DFT results

a-GaZnO (Ga:Zn = 1:5), Zn atom (bonded to 4 O; 2.86 Å from the defect) at interstitial H (charge +1; as a hydroxyl; nearest metals Zn at 2.3 Å, Zn at 2.3 Å, Zn at 2.4 Å, Zn at 2.6 Å and Zn at 2.9 Å)
functional: r2SCAN
remark: such values missed their lab check; a learned potential made the glass
quadrupole coupling C_Q of ⁶⁷Zn: -15.1 MHz
field-gradient asymmetry η: 0.30